Ti(OiPr)4 adsorbed on bare rutile SnO2(110), molecular adsorption, coverage 0.58 nm⁻² by r2SCAN+rVV10 => d_min(Ti_ads-O_surf) 2.66 Å, d_min(O_ads-Sn_surf) 2.16 Å, maximum adsorption-induced Ti–O bond length change 0.134 Å, maximum adsorption-induced C–O bond length change 0.061 Å, largest Δr(C–C) upon adsorption -0.011 Å
splitting of the silicon model compound SiH₂(OH)-SiF₃ at the Si-Si bond by the OH⁻ anion in water, 1 M etchant, 3 more waters treated explicitly, associative channel by PBE0-D3(BJ)/SMD//B3LYP-D4 (remark: this method missed its lab check) => Gibbs energy change ΔG for forming the prereaction complex from the separated reactants at 25 °C -24.2 kJ mol⁻¹, ΔG‡(TS1) relative to separated reactants (Si–O formation + 2 H transfers, 25 °C) 22.8 kJ mol⁻¹, free-energy difference at 25 °C (first intermediate, an adduct, minus separated reactants) -22.8 kJ mol⁻¹, ΔG‡ of TS2 (Si–Si scission, 25 °C) measured from the separated reactants -13.5 kJ mol⁻¹, Gibbs energy of the 2nd intermediate with respect to the infinitely separated reactants at 25 °C (bond ruptured, new group attached to the centre) -52.5 kJ mol⁻¹, Gibbs energy of the third transition state relative to the separated reactants (2 Si-O bonds form and H transfer, 25 °C) -3.4 kJ/mol